DFT results

Calculations on the transition state in the aqueous cleavage of the Ga-N bond of GaCl2(H2O)-NH2 (a cluster model of GaN) by OH⁻ (3 further explicit waters, etchant at 1 mol/L, hydrolysis; at this point: Ga-N breaks) with ωB97M-V/SMD//B3LYP-D4 yield a WBI(Ga–N_leaving) of 0.12, a q_IAO(central Ga) of 1.03 e and an IAO partial charge of the leaving nitrogen atom of -0.83 e.
With ωB97M-V/SMD//B3LYP-D4, we obtain for the first transition state in the aqueous oxidation of the Ga-N bond of GaCl2(H2O)-NH2 (a cluster model of GaN) by H2O2 (3 further explicit waters, etchant at 1 mol/L, multistep oxidation; at this point: Ga-O forms and 3 H transfers) a WBI(Ga–N_leaving) of 0.45, a q_IAO(central Ga) of 1.03 e, an IAO partial charge of the leaving nitrogen atom of -0.77 e and a Wiberg bond order (WBO) of the forming gallium–oxygen bond of 0.39.